First-principles data

[hybrid DFT (HSE06)] Mg4N2HF (Imma): formation enthalpy = -1.18 eV per atom
[OFR2] cubic NbVMo2 (Fm-3m) (remark: doubtful: it includes the strain energy of another functional's geometry): formation enthalpy = -0.10 eV per atom
[AM05] Ni3AuInBi (P3m1) (remark: doubtful: it includes the strain energy of another functional's geometry): formation enthalpy = 0.08 eV per atom
[optB88-vdW] tetragonal Cu3NiAl4 (P4/mmm): formation enthalpy = -0.29 eV per atom